Relaxed structures from a DFT study of these cases:
- a Si vacancy with added H near the interface of Si4O5N2 on Si(001)
- a Si vacancy near the interface of Si4O5N2 on Si(001)

They can include metastable forms and reference structures, such as a clean host or a free molecule. Learned potentials proposed many of the starting structures, and made any amorphous part.

A periodic cell (H7N22O54Si153, charge +1), relaxed in r2SCAN:
236
Lattice="11.5491 0 0 0 11.5491 0 -0.5436 -0.5228 28.8671" pbc="T T T"
O 10.915 7.302 0.162
O 3.314 11.325 0.326
O 0.407 11.35 0.3
Si 10.312 11.42 0.494
Si 2.201 3.558 0.65
Si 9.302 3.85 0.579
O 5.158 6.025 0.592
Si 4.956 11.252 0.626
Si 4.58 7.536 0.652
Si 5.205 3.286 0.826
Si 9.472 7.452 1.002
Si 2.28 7.59 1.014
Si 1.856 11.351 1.12
Si 9.571 1.79 1.81
O 5.559 8.071 1.842
Si 5.479 5.237 2.037
Si 1.798 5.525 2.018
Si 9.561 9.583 1.958
Si 5.496 1.458 2.134
Si 1.846 1.827 2.232
Si 9.38 5.522 2.233
Si 5.543 9.662 2.286
Si 1.83 9.424 2.381
Si 7.594 1.719 3.261
Si 11.362 1.857 3.411
Si 7.393 5.607 3.418
Si 11.41 5.558 3.424
Si 7.626 9.652 3.386
Si 3.655 5.558 3.503
Si 11.348 9.455 3.511
Si 3.708 1.723 3.63
Si 3.7 9.567 3.743
Si 7.506 3.65 4.729
Si 7.506 7.611 4.701
Si 7.593 -0.068 4.816
Si 11.366 7.496 4.807
Si 11.373 11.446 4.784
Si 3.711 3.685 4.915
Si 11.387 3.702 4.857
Si 3.709 7.51 4.871
Si 3.657 11.449 5.058
Si 9.416 7.527 6.128
Si 9.485 -0.112 6.192
Si 1.756 3.681 6.234
Si 5.659 3.671 6.214
Si 9.421 3.7 6.158
Si 1.746 7.532 6.182
Si 5.652 7.553 6.181
Si 5.677 11.426 6.229
Si 1.679 11.434 6.256
Si 9.428 5.629 7.536
Si 1.721 9.47 7.533
Si 9.456 9.467 7.504
Si 1.736 1.782 7.614
Si 5.654 1.771 7.599
Si 9.459 1.791 7.563
Si 1.757 5.627 7.574
Si 5.665 5.625 7.552
Si 5.635 9.473 7.551
Si 3.703 1.756 8.912
Si 11.364 1.78 8.946
Si 3.713 5.632 8.909
Si 11.364 5.633 8.918
Si 3.665 9.489 8.865
Si 7.557 9.467 8.911
Si 11.367 9.477 8.897
Si 7.562 1.764 8.965
Si 7.549 5.629 8.954
Si -0.175 -0.162 10.29
Si 3.686 -0.169 10.265
Si 7.547 -0.183 10.311
Si -0.173 3.696 10.28
Si 3.713 3.678 10.254
Si 7.556 3.697 10.302
Si -0.162 7.583 10.272
Si 3.677 7.591 10.252
Si 7.55 7.568 10.304
Si 1.773 -0.164 11.635
Si 5.592 -0.187 11.646
Si 1.779 3.645 11.595
Si 5.62 3.688 11.638
Si 1.762 7.558 11.648
Si 5.588 7.646 11.625
Si 9.47 -0.178 11.683
Si 9.475 3.678 11.658
Si 9.491 7.598 11.653
Si 1.772 5.556 12.925
Si 9.541 5.642 12.932
Si 5.564 5.688 12.884
Si 1.757 1.748 13.017
Si 5.611 1.733 12.985
Si 9.435 1.749 13.032
Si 1.812 9.494 13.033
Si 5.638 9.512 13.12
Si 9.466 9.479 13.104
Si 7.542 5.809 14.083
Si -0.105 5.48 14.335
Si 3.668 5.625 14.301
Si -0.185 1.679 14.38
Si 7.496 1.738 14.394
Si 3.706 1.768 14.359
Si -0.103 9.412 14.4
Si 3.698 9.472 14.487
Si 7.57 9.614 14.539
Si 7.329 3.882 15.298
Si 0.214 7.415 15.612
Si 3.696 3.715 15.709
Si 7.559 7.558 15.655
Si -0.193 -0.231 15.807
Si 3.748 -0.093 15.803
Si 11.223 3.55 15.792
Si 3.434 7.471 15.764
Si 7.63 -0.006 16.063
O 1.8 7.393 16.224
Si 9.053 3.886 16.771
Si 5.628 4.464 16.829
Si 9.658 7.126 16.812
Si 1.75 0.085 17.031
H 1.737 1.719 16.998
Si 1.733 3.391 16.965
Si 5.652 6.836 16.985
Si 5.588 -0.019 17.31
N 9.351 5.455 17.399
Si 9.677 -0.042 17.496
O 8.315 2.795 17.815
O 5.345 10.123 18.177
N 5.651 1.358 18.437
O 6.046 3.968 18.369
H 1.086 8.164 18.353
O 10.254 1.124 18.536
O 1.987 3.649 18.546
O 6.244 6.956 18.52
N 9.848 7.632 18.476
O 9.486 10.226 18.474
Si 6.906 2.61 18.63
Si 9.707 5.992 18.965
Si 1.838 -0.012 19.427
O 3.304 8.712 19.4
O 11.123 5.383 19.462
Si 9.392 8.937 19.457
Si 4.385 9.931 19.498
N 3.557 -0.086 19.601
Si 1.69 8.457 19.648
Si 4.551 1.321 19.813
Si 7.121 7.037 19.891
N 1.034 1.511 19.969
N 7.79 8.642 20
Si 10.846 1.354 20.052
O 7.407 2.305 20.125
Si 1.936 3.04 20.077
N 8.471 5.898 20.116
N 1.168 10.082 20.137
N 3.494 2.522 20.597
O 1.319 7.12 20.589
O 7.519 -0.33 20.782
Si 0.437 5.71 20.801
O 10.357 9.073 20.805
O 5.365 9.643 20.752
O 10.555 0.049 20.947
O 10.143 2.552 20.888
H 6.134 6.814 20.946
O 1.358 4.324 20.962
Si 6.971 9.715 21.044
Si 7.055 1.161 21.246
Si -0.143 10.259 21.243
N 5.373 1.144 21.36
Si 9.007 5.642 21.737
N 10.749 5.876 22.021
H 2.908 0.517 22.1
Si 3.892 1.603 22.102
O 8.611 4.156 22.242
Si 9.256 2.678 22.273
O 8.023 1.623 22.451
O 8.093 6.708 22.538
O 7.266 9.262 22.581
O 0.488 10.433 22.725
Si 7.214 7.813 23.317
O 5.631 7.411 23.37
O 10.195 2.443 23.555
O 3.959 2.05 23.663
Si 10.964 6.175 23.718
H 1.223 4.698 23.761
O 10.816 7.76 24.065
Si 1.004 10.922 24.214
H 7.069 4.394 24.331
N 0.862 5.469 24.309
O 3.226 8.101 24.34
O 2.521 -0.055 24.38
O 9.641 5.551 24.442
O 0.077 0.596 24.701
Si 4.702 7.513 24.695
Si 3.589 1.046 24.937
N 7.837 7.759 24.911
Si 10.48 1.694 24.961
N 0.882 9.5 25.145
N 7.107 4.964 25.165
Si 8.385 6.095 25.316
Si 10.908 8.768 25.343
O 4.922 0.276 25.43
O 4.594 6.031 25.383
O 9.793 9.933 25.416
O 9.196 0.937 25.593
Si 2.201 8.515 25.551
N 5.381 8.623 25.821
O 10.96 2.831 25.988
Si 1.353 5.56 25.968
Si 7.062 8.838 26.033
N 7.277 10.559 26.022
O 3.032 1.96 26.146
Si 5.734 5.151 26.169
O 1.81 7.089 26.216
Si 8.903 11.027 26.237
O 2.48 4.478 26.395
Si 5.941 -0.075 26.662
O 10.875 7.928 26.718
O 2.967 9.39 26.661
N 5.103 3.677 26.795
N 8.874 6.161 26.939
Si 3.408 3.299 27.02
N 0.013 5.274 27.016
Si 4.462 9.106 27.176
O 6.5 1.304 27.306
Si -0.393 3.639 27.364
O 6.297 6.04 27.418
Si 10.461 6.524 27.426
O 7.462 8.387 27.548
O 9.24 11.021 27.827
Si 6.089 2.76 27.928
Si 7.63 6.8 27.946
N 5.111 10.542 27.886
O 0.734 2.837 28.189
O 4.383 7.892 28.223
O 9.912 3.631 28.363
O 7.448 3.451 28.471
H 1.211 7.318 28.53
N 3.199 2.993 28.734

A periodic cell (H7N22O54Si153, net moment 1 μB), relaxed in r2SCAN:
236
Lattice="11.5491 0 0 0 11.5491 0 -0.5436 -0.5228 28.8671" pbc="T T T"
O 10.912 7.303 0.162
O 3.312 11.327 0.323
O 0.403 11.352 0.297
Si 10.307 11.423 0.492
Si 2.199 3.56 0.642
Si 9.301 3.853 0.582
O 5.155 6.027 0.591
Si 4.954 11.254 0.625
Si 4.577 7.538 0.652
Si 5.205 3.289 0.824
Si 9.468 7.454 1.002
Si 2.278 7.593 1.014
Si 1.853 11.354 1.118
Si 9.567 1.792 1.81
O 5.557 8.074 1.84
Si 5.475 5.239 2.037
Si 1.795 5.527 2.014
Si 9.557 9.586 1.958
Si 5.493 1.461 2.131
Si 1.843 1.831 2.226
Si 9.374 5.526 2.235
Si 5.54 9.665 2.287
Si 1.826 9.427 2.381
Si 7.59 1.722 3.261
Si 11.36 1.859 3.409
Si 7.388 5.611 3.42
Si 11.407 5.56 3.423
Si 7.622 9.655 3.388
Si 3.65 5.56 3.502
Si 11.345 9.458 3.512
Si 3.703 1.726 3.626
Si 3.697 9.57 3.743
Si 7.502 3.652 4.73
Si 7.503 7.614 4.704
Si 7.59 -0.064 4.817
Si 11.363 7.499 4.808
Si 11.371 11.45 4.784
Si 3.706 3.687 4.913
Si 11.385 3.704 4.856
Si 3.705 7.513 4.872
Si 3.653 11.454 5.056
Si 9.414 7.529 6.131
Si 9.482 -0.107 6.192
Si 1.752 3.683 6.234
Si 5.653 3.674 6.214
Si 9.42 3.702 6.157
Si 1.742 7.534 6.185
Si 5.648 7.556 6.184
Si 5.672 11.432 6.229
Si 1.677 -0.11 6.256
Si 9.427 5.628 7.537
Si 1.719 9.475 7.534
Si 9.454 9.473 7.504
Si 1.734 1.786 7.617
Si 5.648 1.776 7.601
Si 9.458 1.796 7.565
Si 1.754 5.628 7.576
Si 5.661 5.625 7.553
Si 5.63 9.479 7.551
Si 3.699 1.761 8.918
Si 3.709 5.634 8.913
Si 11.362 5.634 8.921
Si 3.662 9.495 8.868
Si 7.553 9.476 8.909
Si 11.364 9.483 8.898
Si 7.558 1.77 8.964
Si 11.363 1.785 8.951
Si 7.547 5.624 8.952
Si -0.175 -0.157 10.296
Si 3.681 -0.164 10.272
Si 7.545 -0.173 10.311
Si -0.173 3.699 10.289
Si 3.708 3.682 10.263
Si 7.554 3.696 10.31
Si -0.164 7.586 10.271
Si 3.672 7.595 10.252
Si 7.546 7.569 10.289
Si 1.771 -0.155 11.646
Si 5.592 -0.178 11.649
Si 1.777 3.65 11.611
Si 5.618 3.687 11.647
Si 5.592 7.646 11.612
Si 9.48 7.597 11.638
Si 9.467 -0.17 11.684
Si 9.475 3.674 11.668
Si 1.759 7.565 11.65
Si 1.767 5.569 12.932
Si 9.539 5.65 12.925
Si 5.56 5.697 12.881
Si 5.598 1.734 13.003
Si 1.758 1.754 13.037
Si 1.807 9.499 13.04
Si 9.452 1.746 13.051
Si 5.638 9.508 13.105
Si 9.459 9.474 13.085
Si 7.541 5.812 14.077
Si -0.119 5.488 14.336
Si 3.672 5.642 14.301
Si -0.173 1.687 14.417
Si 7.497 1.741 14.393
Si 3.7 1.785 14.394
Si -0.126 9.426 14.39
Si 3.711 9.492 14.48
Si 7.568 9.615 14.527
Si 7.334 3.886 15.299
Si 0.21 7.431 15.598
Si 3.661 3.75 15.714
Si 7.561 7.561 15.651
Si -0.159 -0.246 15.817
Si 3.723 -0.098 15.818
Si -0.289 3.579 15.804
Si 3.429 7.494 15.754
Si 7.631 -0.009 16.058
O 1.796 7.393 16.2
Si 9.074 3.886 16.756
Si 5.617 4.463 16.811
Si 9.664 7.13 16.809
H 1.785 1.782 17.036
Si 1.747 3.305 17.008
Si 5.65 6.837 16.975
Si 1.771 11.187 17.062
Si 5.58 -0.03 17.3
N 9.355 5.46 17.396
Si 9.692 -0.05 17.479
O 8.316 2.801 17.801
O 5.354 10.114 18.182
N 5.655 1.352 18.429
O 6.041 3.965 18.354
H 1.102 8.133 18.382
O 10.24 1.122 18.527
O 6.248 6.953 18.512
N 9.855 7.632 18.477
O 9.489 10.225 18.47
Si 6.906 2.611 18.612
O 1.988 3.735 18.579
Si 9.715 5.992 18.961
Si 1.837 -0.042 19.386
O 3.322 8.691 19.441
O 11.122 5.381 19.474
Si 9.399 8.939 19.453
Si 4.386 9.927 19.5
N 3.56 -0.092 19.602
Si 1.704 8.446 19.672
Si 4.548 1.317 19.799
N 1.044 1.504 19.934
Si 7.125 7.039 19.878
Si 10.862 1.351 20.028
N 7.795 8.642 19.996
O 7.409 2.309 20.111
Si 1.936 3.045 20.061
N 8.475 5.9 20.114
N 1.186 10.064 20.18
N 3.494 2.518 20.592
O 1.331 7.103 20.619
O 7.529 -0.33 20.779
Si 0.446 5.696 20.808
O 10.35 9.078 20.812
O 5.373 9.648 20.757
O 10.568 0.051 20.935
O 10.155 2.546 20.876
H 6.143 6.817 20.939
O 1.346 4.303 20.996
Si 6.977 9.716 21.035
Si 7.057 1.164 21.228
Si -0.14 10.258 21.246
N 5.377 1.144 21.351
Si 9.011 5.637 21.728
N 10.748 5.875 22.026
H 2.914 0.508 22.099
Si 3.892 1.599 22.085
O 8.623 4.15 22.238
Si 9.266 2.67 22.254
O 8.027 1.623 22.437
O 8.093 6.691 22.55
O 7.276 9.258 22.575
O 0.452 10.444 22.75
Si 7.217 7.811 23.308
O 5.632 7.414 23.37
O 10.198 2.43 23.546
O 3.96 2.047 23.652
H 1.27 4.749 23.734
Si 10.963 6.174 23.714
O 10.811 7.76 24.07
Si 0.995 10.927 24.221
H 7.072 4.397 24.328
N 0.862 5.473 24.312
O 3.224 8.1 24.343
O 2.516 -0.054 24.384
O 9.649 5.548 24.455
O 0.081 0.602 24.737
Si 4.702 7.515 24.691
Si 3.587 1.049 24.925
N 7.835 7.759 24.909
Si 10.474 1.697 24.958
N 7.11 4.964 25.164
N 0.88 9.501 25.153
Si 8.386 6.097 25.313
Si 10.906 8.769 25.343
O 4.918 0.276 25.428
O 4.595 6.032 25.381
O 9.791 9.933 25.42
O 9.187 0.939 25.588
Si 2.199 8.516 25.553
N 5.38 8.624 25.82
O 10.933 2.841 25.989
Si 1.353 5.563 25.967
Si 7.061 8.839 26.028
N 7.273 10.56 26.021
O 3.034 1.964 26.137
Si 5.735 5.152 26.166
O 1.812 7.091 26.224
Si 8.899 11.03 26.234
O 2.481 4.483 26.396
Si 5.937 -0.075 26.658
O 10.872 7.932 26.722
O 2.968 9.392 26.662
N 5.104 3.679 26.793
N 8.871 6.164 26.94
Si 3.408 3.3 27.014
N 0.012 5.278 27.015
Si 4.462 9.107 27.175
O 6.495 1.304 27.305
Si -0.398 3.645 27.363
O 6.296 6.04 27.417
Si 10.458 6.527 27.425
O 7.459 8.389 27.545
O 9.235 11.027 27.826
Si 6.09 2.761 27.926
Si 7.628 6.803 27.945
N 5.11 10.542 27.886
O 0.735 2.838 28.177
O 4.383 7.892 28.221
O 9.92 3.642 28.378
O 7.453 3.448 28.462
H 1.211 7.323 28.529
N 3.199 2.993 28.729

A periodic cell (H7N22O54Si153, charge +1), relaxed in r2SCAN:
236
Lattice="11.5491 0 0 0 11.5491 0 -0.5436 -0.5228 28.8671" pbc="T T T"
O 10.925 7.301 0.161
O 0.411 11.347 0.298
O 3.321 11.323 0.325
Si 10.317 11.42 0.491
Si 2.21 3.557 0.643
Si 9.31 3.849 0.577
O 5.169 6.025 0.591
Si 4.963 11.252 0.625
Si 4.588 7.534 0.652
Si 5.215 3.286 0.821
Si 9.48 7.448 1
Si 2.287 7.587 1.01
Si 1.861 11.349 1.117
Si 9.575 1.788 1.808
O 5.566 8.069 1.843
Si 5.487 5.235 2.034
Si 1.803 5.523 2.013
Si 9.565 9.58 1.954
Si 5.501 1.458 2.131
Si 1.851 1.826 2.226
Si 9.385 5.52 2.232
Si 5.548 9.662 2.286
Si 1.834 9.42 2.376
Si 7.599 1.717 3.259
Si 11.367 1.854 3.407
Si 7.399 5.604 3.418
Si 11.416 5.555 3.42
Si 7.631 9.65 3.385
Si 3.659 5.555 3.497
Si 11.351 9.451 3.507
Si 3.711 1.72 3.625
Si 3.703 9.563 3.739
Si 7.511 3.646 4.728
Si 7.511 7.608 4.7
Si 7.598 -0.07 4.815
Si 11.37 7.493 4.803
Si 11.377 11.442 4.779
Si 3.713 3.682 4.91
Si 11.392 3.699 4.852
Si 3.711 7.505 4.867
Si 3.658 11.445 5.052
Si 9.422 7.522 6.125
Si 1.759 3.677 6.23
Si 5.659 3.666 6.209
Si 9.428 3.696 6.155
Si 1.749 7.526 6.178
Si 5.654 7.547 6.177
Si 5.677 11.419 6.222
Si 9.49 11.434 6.19
Si 1.681 11.429 6.25
Si 5.665 5.619 7.547
Si 9.433 5.624 7.533
Si 1.724 9.465 7.528
Si 5.633 9.467 7.545
Si 9.461 9.463 7.5
Si 1.738 1.776 7.607
Si 5.648 1.764 7.592
Si 9.469 1.79 7.561
Si 1.759 5.622 7.571
Si 3.698 1.747 8.91
Si 7.56 1.76 8.945
Si 11.374 1.773 8.949
Si 3.713 5.625 8.908
Si 7.55 5.621 8.947
Si 11.368 5.625 8.918
Si 3.665 9.482 8.862
Si 7.557 9.462 8.901
Si 11.371 9.472 8.894
Si 3.677 7.584 10.249
Si -0.165 -0.171 10.294
Si 3.68 -0.177 10.265
Si 7.545 -0.182 10.29
Si -0.163 3.691 10.284
Si 3.706 3.67 10.251
Si 7.549 3.686 10.287
Si -0.158 7.577 10.269
Si 7.547 7.561 10.293
Si 5.594 -0.189 11.631
Si 1.785 3.644 11.613
Si 5.615 3.678 11.627
Si 9.47 3.655 11.639
Si 5.589 7.637 11.622
Si 9.489 7.593 11.642
Si 1.778 -0.182 11.655
Si 9.464 -0.177 11.661
Si 1.763 7.55 11.651
Si 1.78 5.562 12.943
Si 9.525 5.624 12.897
Si 5.542 5.673 12.873
Si 1.761 1.739 13.028
Si 5.608 1.723 12.976
Si 9.433 1.736 13.026
Si 1.826 9.468 13.057
Si 5.636 9.515 13.102
Si 9.457 9.484 13.076
Si 7.53 5.785 14.059
Si -0.123 5.454 14.317
Si 3.669 5.661 14.34
Si -0.19 1.663 14.38
Si 7.491 1.72 14.385
Si 3.715 1.757 14.368
Si -0.118 9.409 14.392
Si 3.722 9.44 14.513
Si 7.568 9.623 14.524
Si 7.324 3.861 15.285
Si -0.033 7.394 15.565
Si 7.538 7.554 15.607
Si 3.699 3.716 15.703
Si -0.195 -0.245 15.811
Si 3.756 -0.11 15.812
Si 11.214 3.537 15.789
Si 3.632 7.472 15.846
Si 7.627 -0.011 16.067
Si 9.041 3.865 16.764
Si 5.635 4.448 16.827
Si 9.545 7.103 16.806
Si 1.751 0.061 17.038
H 1.742 1.708 16.979
Si 1.733 3.379 16.953
Si 5.725 6.811 16.964
Si 5.588 -0.03 17.329
N 9.296 5.436 17.399
Si 9.678 -0.039 17.495
H 1.707 7.828 17.486
O 8.309 2.766 17.801
O 1.208 8.389 18.108
O 5.355 10.124 18.218
N 5.653 1.358 18.444
O 6.055 3.964 18.369
O 10.261 1.125 18.535
O 1.989 3.645 18.532
O 6.27 6.978 18.506
N 9.762 7.629 18.45
O 9.469 10.235 18.473
Si 6.908 2.604 18.632
Si 9.673 5.991 18.956
Si 1.842 0.001 19.43
O 11.096 5.395 19.441
Si 9.379 8.943 19.448
O 3.371 8.703 19.546
N 3.56 -0.075 19.616
Si 1.743 8.505 19.639
Si 4.411 9.952 19.557
Si 4.552 1.336 19.818
Si 7.119 7.06 19.897
N 1.036 1.523 19.972
N 7.787 8.663 20.027
Si 10.849 1.357 20.053
O 7.414 2.319 20.128
Si 1.936 3.055 20.069
N 8.456 5.906 20.126
N 1.175 10.094 20.142
O 1.3 7.147 20.503
N 3.493 2.54 20.597
O 7.55 -0.302 20.811
Si 0.43 5.736 20.763
O 10.365 9.071 20.783
O 5.394 9.707 20.814
O 10.562 0.05 20.945
O 10.142 2.554 20.887
O 1.356 4.354 20.931
H 6.115 6.836 20.937
Si 7 9.746 21.082
Si -0.141 10.256 21.238
Si 7.06 1.185 21.259
N 5.377 1.168 21.364
Si 9.015 5.66 21.736
N 10.761 5.901 22.006
H 2.908 0.537 22.101
Si 3.894 1.622 22.105
O 8.633 4.174 22.249
Si 9.265 2.692 22.277
O 8.018 1.659 22.468
O 8.103 6.725 22.541
O 7.306 9.287 22.614
O 0.481 10.429 22.727
Si 7.233 7.83 23.328
O 5.648 7.433 23.37
O 10.211 2.446 23.552
O 3.964 2.06 23.668
H 1.249 4.724 23.743
Si 10.978 6.186 23.706
O 10.825 7.771 24.059
Si 1.009 10.922 24.21
H 7.084 4.394 24.326
N 0.872 5.478 24.302
O 3.238 8.105 24.339
O 2.527 -0.052 24.374
O 9.657 5.561 24.436
O 0.085 0.596 24.704
Si 4.715 7.52 24.692
Si 3.594 1.046 24.936
N 7.85 7.76 24.922
Si 10.488 1.695 24.959
N 0.892 9.502 25.146
N 7.122 4.963 25.161
Si 8.399 6.095 25.315
Si 10.917 8.772 25.342
O 4.927 0.274 25.428
O 4.609 6.033 25.371
O 9.802 9.936 25.418
O 9.2 0.939 25.585
Si 2.211 8.517 25.55
N 5.392 8.623 25.826
O 10.959 2.832 25.988
Si 1.362 5.562 25.962
Si 7.072 8.838 26.041
N 7.284 10.559 26.025
O 3.039 1.958 26.148
Si 5.745 5.151 26.162
O 1.821 7.09 26.215
Si 8.91 11.031 26.234
O 2.49 4.479 26.386
Si 5.947 -0.076 26.66
O 10.883 7.927 26.714
O 2.976 9.391 26.662
N 5.112 3.679 26.79
N 8.884 6.157 26.94
Si 3.416 3.3 27.015
N 0.023 5.274 27.012
Si 4.47 9.107 27.178
O 6.506 1.304 27.303
Si -0.384 3.641 27.363
O 6.306 6.04 27.413
Si 10.471 6.524 27.424
O 7.472 8.385 27.556
O 9.247 11.029 27.825
Si 6.099 2.761 27.923
Si 7.639 6.797 27.945
N 5.118 10.543 27.887
O 0.746 2.835 28.18
O 4.391 7.893 28.224
O 9.928 3.635 28.371
O 7.46 3.449 28.462
H 1.222 7.315 28.524
N 3.208 2.996 28.731

A periodic cell (H7N22O54Si153, charge +1), relaxed in r2SCAN:
236
Lattice="11.5491 0 0 0 11.5491 0 -0.5436 -0.5228 28.8671" pbc="T T T"
O 10.941 7.286 0.124
O 3.34 11.331 0.347
O 0.439 11.36 0.326
Si 9.331 3.832 0.548
Si 10.343 11.411 0.52
O 5.184 6.036 0.613
Si 4.983 11.258 0.638
Si 2.216 3.578 0.688
Si 4.612 7.549 0.672
Si 5.201 3.29 0.838
Si 9.511 7.449 0.987
Si 2.316 7.606 1.042
Si 1.887 11.365 1.149
Si 9.607 1.794 1.823
O 5.599 8.086 1.855
Si 9.607 9.574 1.978
Si 5.512 5.241 2.05
Si 1.845 5.545 2.058
Si 5.523 1.468 2.152
Si 9.44 5.515 2.213
Si 1.887 1.84 2.268
Si 5.586 9.676 2.302
Si 1.874 9.441 2.414
Si 7.628 1.733 3.281
Si 11.397 1.869 3.434
Si 7.45 5.606 3.417
Si 11.449 5.571 3.443
Si 7.669 9.662 3.411
Si 3.706 5.575 3.538
Si 11.39 9.466 3.54
Si 3.75 1.735 3.667
Si 3.751 9.588 3.774
Si 7.556 7.613 4.717
Si 7.638 -0.052 4.846
Si 11.417 -0.087 4.811
Si 7.553 3.664 4.757
Si 11.411 7.508 4.832
Si 11.432 3.718 4.88
Si 3.761 7.53 4.903
Si 3.76 3.701 4.952
Si 3.71 -0.082 5.103
Si 9.535 -0.087 6.223
Si 9.473 3.721 6.188
Si 1.792 7.549 6.208
Si 9.466 7.546 6.153
Si 5.707 7.571 6.213
Si 1.723 -0.094 6.29
Si 5.731 -0.094 6.284
Si 1.799 3.703 6.264
Si 5.71 3.693 6.258
Si 9.512 9.488 7.53
Si 9.525 1.818 7.6
Si 1.805 5.65 7.607
Si 5.717 5.651 7.596
Si 9.485 5.653 7.566
Si 1.769 9.487 7.562
Si 5.693 9.491 7.595
Si 1.783 1.807 7.65
Si 5.711 1.806 7.67
Si 3.757 5.662 8.949
Si -0.129 9.499 8.934
Si 3.71 9.51 8.899
Si 7.626 9.493 8.949
Si -0.125 1.812 9.003
Si 3.735 1.792 8.97
Si 7.648 1.807 9.021
Si -0.133 5.665 8.959
Si 7.614 5.664 8.989
Si 3.716 -0.15 10.305
Si 7.627 -0.155 10.346
Si -0.113 -0.144 10.336
Si -0.11 3.74 10.337
Si 3.743 3.725 10.316
Si -0.107 7.612 10.322
Si 3.722 7.618 10.297
Si 7.633 7.596 10.349
Si 7.654 3.754 10.36
Si 5.649 -0.156 11.638
Si 5.69 3.714 11.642
Si 5.658 7.671 11.637
Si 1.815 -0.154 11.714
Si 9.546 -0.157 11.741
Si 1.812 3.731 11.696
Si 1.809 7.593 11.71
Si 9.567 7.627 11.732
Si 9.574 3.769 11.758
Si 5.66 5.704 12.876
Si 5.656 1.755 12.978
Si 1.786 1.793 13.056
Si 9.482 1.793 13.053
Si 1.817 5.652 13.071
Si 9.711 5.732 13.102
Si 1.853 9.493 13.136
Si 5.704 9.555 13.102
Si 9.557 9.501 13.19
Si 7.626 5.806 14.1
Si 3.797 5.686 14.312
Si 7.53 1.724 14.391
Si -0.165 1.774 14.415
Si 3.756 1.815 14.354
Si 3.803 9.495 14.498
Si 7.606 9.647 14.548
Si -0.035 9.45 14.575
Si 0.062 5.709 14.676
Si 7.349 3.854 15.279
Si 7.578 7.583 15.63
Si 3.744 3.765 15.697
Si -0.219 -0.128 15.836
Si 3.781 -0.057 15.768
Si 3.917 7.512 15.8
Si 11.248 3.621 15.868
Si 7.625 -0.002 16.083
Si 0.074 7.71 16.213
H 2.701 7.335 16.624
Si 9.022 3.855 16.791
Si 5.678 4.449 16.832
H 1.835 1.76 16.939
Si 9.475 7.14 16.881
Si 1.768 0.142 16.956
Si 1.777 3.415 16.953
Si 5.841 6.797 16.966
Si 5.566 -0.016 17.308
N 9.181 5.45 17.396
Si 9.634 -0.074 17.537
O 0.917 8.123 17.654
O 8.282 2.763 17.836
O 5.285 10.108 18.128
O 6.032 3.944 18.381
N 5.609 1.332 18.463
O 2.049 3.639 18.531
O 9.413 10.166 18.479
O 10.166 1.075 18.601
O 6.196 6.957 18.554
N 9.686 7.569 18.562
Si 6.872 2.579 18.656
Si 9.546 5.918 18.977
O 3.136 8.707 19.108
Si 1.496 8.421 19.187
Si 1.77 -0.023 19.306
O 10.941 5.22 19.413
Si 4.262 9.873 19.396
Si 9.293 8.907 19.512
N 3.476 -0.129 19.587
Si 4.49 1.269 19.826
N 0.996 10.018 19.833
N 0.988 1.499 19.918
Si 7.039 7.004 19.944
Si 1.906 3.025 20.048
Si 10.81 1.319 20.089
N 7.7 8.61 20.06
O 7.358 2.274 20.155
N 8.342 5.821 20.15
O 1.127 7.099 20.156
N 3.445 2.493 20.604
Si 0.336 5.686 20.65
O 5.221 9.548 20.669
O 7.402 -0.375 20.786
O 10.292 9.043 20.829
O 10.103 2.506 20.932
O 1.306 4.342 20.878
O 10.58 0.01 20.999
H 6.03 6.784 20.978
Si 6.819 9.68 21.043
Si -0.129 10.185 21.152
Si 6.988 1.126 21.267
N 5.304 1.098 21.378
Si 8.957 5.618 21.746
N 10.72 5.887 21.954
H 2.828 0.517 22.11
Si 3.829 1.586 22.112
Si 9.203 2.648 22.304
O 8.579 4.136 22.275
O 7.97 1.585 22.467
O 8.067 6.72 22.532
O 7.1 9.252 22.591
O 0.662 10.325 22.576
Si 7.16 7.798 23.319
O 5.6 7.33 23.394
O 10.13 2.446 23.596
O 3.922 2.038 23.67
H 1.282 4.785 23.671
Si 10.953 6.182 23.659
O 10.786 7.769 24.002
Si 1.04 10.855 24.106
H 7.042 4.396 24.329
N 0.846 5.476 24.268
O 3.221 8.076 24.346
O 2.532 -0.09 24.385
O 9.633 5.563 24.403
O 0.043 0.511 24.499
Si 4.689 7.487 24.721
Si 3.585 1.023 24.946
Si 10.522 1.635 24.935
N 7.818 7.761 24.9
N 0.882 9.467 25.088
N 7.097 4.965 25.162
Si 8.378 6.096 25.295
Si 10.904 8.746 25.302
O 4.936 0.274 25.427
O 4.576 6.021 25.435
O 9.79 9.904 25.426
Si 2.189 8.486 25.55
O 9.26 0.909 25.643
N 5.372 8.624 25.822
Si 1.344 5.53 25.933
O -0.426 2.717 25.966
Si 7.056 8.837 26.032
N 7.287 10.558 26.035
O 3.038 1.925 26.17
Si 5.736 5.141 26.19
O 1.811 7.053 26.213
Si 8.922 11.001 26.265
O 2.465 4.438 26.36
Si 5.95 -0.073 26.665
O 10.897 7.881 26.661
O 2.946 9.363 26.669
N 5.103 3.665 26.805
N 8.873 6.157 26.916
Si 3.405 3.284 27.02
N -0.002 5.225 26.97
Si 4.451 9.11 27.179
O 6.511 1.303 27.317
Si -0.376 3.583 27.328
O 6.309 6.025 27.436
Si 10.468 6.492 27.388
O 7.463 8.378 27.544
Si 6.083 2.752 27.947
Si 7.645 6.795 27.942
N 5.106 10.547 27.883
O 9.258 10.974 27.855
O 9.848 3.536 28.218
O 4.401 7.902 28.236
O 0.707 2.849 28.265
O 7.416 3.456 28.532
H 1.236 7.321 28.558
N 3.196 3.006 28.742
